Calculated properties

formula, method, minimum interfacial distance [Å], interface dipole [eV]
Pt (110) grown on ZnCN2 (110), r²SCAN+rVV10, 2.09, 0.151